Q: What does r2SCAN0 give for HfSn$_{4}$Se$_{10}$ (space group P$\bar{3}$m1, #164)?
A: The computed minimum vertical band gap is 2.508 eV.

Q: What does PET-MAD-S 1.6 (machine-learned potential) give for RbLaIn$_{2}$I$_{6}$ (space group R3, #146)?
A: The cell volume per atom is 49 A^3/atom.

Task: estimate the rVV10 result for ordered Ta$_{1.25}$Nb$_{0.75}$Se (space group I4mm, #107).
Answer: formation energy -0.5 eV/atom

Q: What does LDA give for Co$_{4}$Al$_{3}$Si (space group P4/mmm, #123)?
A: The density of states within about 0.2 eV of the Fermi energy is 0.717 states/eV per atom, the spin polarisation in the vicinity of the Fermi level is 2.59 % and the maximum local spin moment is 0.137 μB.